Computed values

Co2Al3 in I4/mmm; PBEsol+SOC; density of electronic states g(E) within roughly 0.2 eV on either side of the Fermi level: 0.448 states/eV per atom; maximum atom-resolved spin moment: 0.563 Bohr magnetons; largest single-atom μ_orb (magnitude): 0.025 Bohr magnetons
rhombohedral Zr3NO in R-3; revTPSS; calculated E_gap: 0.0 eV